Computed values

the aqueous conversion of [Co(C7H5O2)(H2O)5]⁺ (octahedral, quartet, ligand bound by 1 carboxyl O) to [Co(C7H5O2)(H2O)4]⁺ (octahedral, quartet, ligand bound by 2 carboxyl O), balanced by liquid water; ligand, in any protonation state: benzoate by ωB97M-V/SMD//B3LYP-D4 with no outer waters (remark: not checked against measurements) => standard Gibbs energy change at 25 °C -2.2 kJ/mol